Computed values

Compound, System, Functional, Remark, ¹¹B isotropic HFCC [MHz], Axial part b of the boron-11 hyperfine tensor (where A∥ = a + 2b) [MHz]
c-BN, "substitutional S impurity at the N site adjacent to a N vacancy, charge +1, spin 1/2, about Cs symmetry, nucleus: B with 3 N at 1.54 to 1.66 Å and 1 B at 2.00 Å, 2.71 Å from the atom with the most spin", DFT-HSE06, "a lower, rearranged state exists; in a test radical the isotropic part was over 25% off the all-electron value", 66.3, 9.46